First-principles data

| formula | symmetry | case | theory | remark | surface energy σ [J/m²] | observed |
|---|---|---|---|---|---|---|
| hcp Co | - | (0001) slab, 10.1 Å slab | DFT (PBE) | - | 2.14 | Co (β (HCP), P63/mmc): mean surface energy = 2.1 J/m² |
| NiFe | R-3m | (10-10) surface, 4.3 Å film | DFT-LDA | doubtful: it includes the strain energy of another functional's geometry | 3.15 | - |
| BaZnF4 | Cmc21 | (110) surface, 4.0 Å film | PET-MAD-S 1.6 (machine-learned potential) | - | 0.56 | - |
| ordered Mg0.5Zn0.5O | Cm, no. 8 | (010) slab, 4.9 Å slab | rigid-ion Morse (force field) | - | 1.28 | - |
| TaTiC2 | P4/mmm, no. 123 | (110) slab, 6.6 Å slab | DFT (PBE) | - | 1.52 | - |
| o-HfO2 | Pca21, no. 29 | (100) slab, 7.9 Å slab | SevenNet-l3i5 (machine-learned potential) | - | 1.09 | - |
| ordered Ga0.75Al0.25N | P3m1, no. 156 | (11-20) slab, 7.9 Å slab | DFT (PBEsol) | - | 2.01 | - |
| ordered Ta0.5Nb0.5As0.5P0.5 | Imm2, no. 44 | (010) slab, 3.4 Å slab | DFT (PBE) | doubtful: it includes the strain energy of another functional's geometry | 1.80 | - |
| LiCuO | I4/mmm, no. 139 | (110) slab, 12.0 Å slab | RPBE | doubtful: it includes the strain energy of another functional's geometry | 0.32 | - |
| vacancy-ordered double perovskite Rb2TiCl6 | - | (111) slab, 17.1 Å slab | DFT-LDA | doubtful: it includes the strain energy of another functional's geometry | 0.15 | - |
| B4 MgO | - | (10-10) slab, 14.3 Å slab | DFT (r2SCAN) | - | 1.51 | MgO (Fm-3m): mean surface energy = 1 J/m² (298 K) |
| ordered Mg0.4Hg0.2Zn0.4Te | R3m, no. 160 | (11-20) slab, 6.8 Å slab | DFT (PBE) | - | 0.24 | - |
| Co2Pd | P-3m1, no. 164 | (11-20) slab, 5.1 Å slab | DFT (PBEsol) | doubtful: it includes the strain energy of another functional's geometry | 2.23 | - |
| ordered Sc0.75Al0.25N | R-3m, no. 166 | (11-20) slab, 7.7 Å slab | optB88-vdW | doubtful: it includes the strain energy of another functional's geometry | 3.00 | - |
| C49 TiSi2 | Cmcm | (001) surface, 8.9 Å film | DFT (PBE) | doubtful: it includes the strain energy of another functional's geometry | 1.57 | - |
| ordered Cd0.5Hg0.5S0.5Te0.5 | P3m1, no. 156 | (11-20) slab, 6.5 Å slab | PW91 | doubtful: it includes the strain energy of another functional's geometry | 0.13 | - |
| rock-salt SrS | Fm-3m | (110) surface, 16.9 Å film | DFT (r2SCAN) | - | 0.93 | - |
| Li2ZnGe | F-43m, no. 216 | (110) slab, 6.5 Å slab | DFT (PBEsol) | - | 0.81 | - |
| fluorite-type CoSi2 | - | (111) slab, 12.3 Å slab | DFT-LDA | doubtful: it includes the strain energy of another functional's geometry | 1.77 | - |
| HgTe | I-4m2, no. 119 | (100) slab, 5.9 Å slab | r²SCAN+rVV10 | doubtful: it includes the strain energy of another functional's geometry | 0.23 | - |
| CuAl2-type AgIn2 | - | (101) slab, 11.1 Å slab | PET-MAD-S 1.6 (machine-learned potential) | - | 0.56 | - |
| TiMo | Cmmm | (100) surface, 7.9 Å film | DFT (PBE) | - | 2.41 | - |
| Na2S | Fm-3m, no. 225 | (110) slab, 20.3 Å slab | MACE-MPA-0+D3(BJ) (machine-learned potential) | - | 0.64 | - |
| TiTaRu2 | Pmma, no. 51 | (100) slab, 6.7 Å slab | MACE-MPA-0 (machine-learned potential) | - | 2.03 | - |